First-principles data

formula; symmetry; case; theory; remark; result
L12 PtNi₃; -; Au atom occupying a Ni lattice site, 1 out of 24; r2SCAN+rVV10; -; substitution energy 0.7 eV
rhombohedral potassium calcium bromide; R3̄; (112̄0)-oriented surface, 7.6 Å slab; HSE12; -; calculated band gap Eg 5.8 eV
monoclinic Ag₃Al; C2/c; -; MACE-MPA-0 (machine-learned potential); -; cell volume per atom 17 A^3/atom
Mn2CoZn; -; (110) film, about 8 Å thick; PBEsol+DMFT; -; "largest screened d-shell local moment in the paramagnetic phase 3.634 μB; maximum short-time (τ = 0) d-shell moment 3.761 μB"
monoclinic ordered PtSSe₀.₇₅Te₀.₂₅; Pm; neutral vacancy on the S sublattice (site 3 of 4), 24-atom supercell, elemental reference states; r2SCAN+D3(BJ)-ATM; doubtful: it includes the strain energy of another functional's geometry; E_form 2.1 eV
cubic Y₂Sc₆O; Fm3̄m; B atom occupying an O lattice site, 1 out of 4; r2SCAN; -; "cell parameter a 9.498 Å; average of the 6 shortest interatomic distances from the doping site 2.432 Å; atomic volume change ΔΩ/Ω0 0.637 %"
tetragonal Fe₂AlB₂; P4/mbm; Pb atom occupying an Al lattice site, 1 out of 6; PBEsol; -; "mean density of states in a window of roughly ±0.4 eV centred on EF 0.500 states/eV per atom; near-EF spin polarization -22.96 %; net spin magnetization integrated over the cell 13.79 μB; largest local spin magnetic moment μ_spin 1.197 μB"
trigonal InGaAlSb₃; P3m1; Hg atom occupying an In lattice site (site 1 of 2), 1 out of 6; HSE06; doubtful: it includes the strain energy of another functional's geometry; substitution energy 0.9 eV
rhombohedral Sr₄S₃; R3̄m; (101̄1)-oriented surface, 3.6 Å slab; PET-MAD-S 1.6 (machine-learned potential); -; surface energy σ 0.7 J/m²
rhombohedral ordered Sn₁.₅GeSi₀.₅N₄; R3m; neutral vacancy on the N sublattice (site 3 of 4), 56-atom supercell, elemental reference states; HSE06; doubtful: it includes the strain energy of another functional's geometry; E_form 2.3 eV
hexagonal BaAg₂Al; P6₃/mmc; (101̄0)-oriented surface, 4.0 Å slab; HSE06; -; mean density of states in a window of roughly ±0.2 eV centred on EF 0.687 states/eV per atom
tetragonal ordered Mg₀.₅Cd₀.₂₅Zn₀.₂₅Se; I4̄2m; (100)-oriented surface, 14.8 Å slab; HISS; -; calculated band gap Eg 1.8 eV
orthorhombic ordered Cd₀.₂₅Hg₀.₇₅S₀.₂₅Te₀.₇₅; Amm2; -; Stillinger-Weber (force field); -; K0 47 GPa
rhombohedral Mg₂TiIn₃S₈; R3̄m; neutral Ti on the Mg site, 28-atom supercell, elemental reference states; PET-OMat-S+D3(BJ) (machine-learned potential); -; E_form 0.9 eV
orthorhombic La₂Au₄GaSi₃; C222; Al atom occupying a Si lattice site (4-fold site), 1 out of 9; PBEsol; -; mean density of states in a window of roughly ±0.4 eV centred on EF 0.344 states/eV per atom
MgFeAlO4; Imma; neutral Al-on-Mg antisite, 28-atom cell; LC-ωPBE; doubtful; largest local spin magnetic moment μ_spin 4.108 μB